Simulation summary

## CaLaRu2Si2 (P4mm)
r2SCAN results
Im ε_inter at ħω = 0.5 eV: 11
Im ε_inter at ħω = 0.75 eV: 20
Im ε_inter at ħω = 1 eV: 15
Im ε_inter at ħω = 1.25 eV: 23
Im ε_inter at ħω = 1.5 eV: 18
Im ε_inter at ħω = 2 eV: 22

## NiRuSi (Pnma)
r2SCAN results
Im ε_inter at ħω = 3 eV: 16
Im ε_inter at ħω = 5 eV: 8.9

## YAu4Zn (C2/m)
r2SCAN results
Im ε_inter at ħω = 0.5 eV: 83
Im ε_inter at ħω = 0.75 eV: 66
Im ε_inter at ħω = 1 eV: 47
Im ε_inter at ħω = 1.25 eV: 36
Im ε_inter at ħω = 1.5 eV: 25
Im ε_inter at ħω = 2 eV: 12

## ordered Mg0.4Zn0.6 (Fdd2)
r2SCAN results
Im ε_inter at ħω = 3 eV: 6.9
Im ε_inter at ħω = 5 eV: 1.8

## barium bismuthate (BaBiO3) (Imma)
r2SCAN results
Im ε_inter at ħω = 3 eV: 2.1
Im ε_inter at ħω = 5 eV: 3.0

## Sr2Pt3AgIn4 (P-4m2)
r2SCAN results
Im ε_inter at ħω = 3 eV: 6.3
Im ε_inter at ħω = 5 eV: 5.0

## BaCu5Ga2 (Immm)
r2SCAN results
Im ε_inter at ħω = 3 eV: 7.2
Im ε_inter at ħω = 5 eV: 6.8

## ordered Mg0.5Zn0.5 (Cmcm)
r2SCAN results
Im ε_inter at ħω = 0.5 eV: 85
Im ε_inter at ħω = 0.75 eV: 37
Im ε_inter at ħω = 1 eV: 24
Im ε_inter at ħω = 1.25 eV: 18
Im ε_inter at ħω = 1.5 eV: 37
Im ε_inter at ħω = 2 eV: 30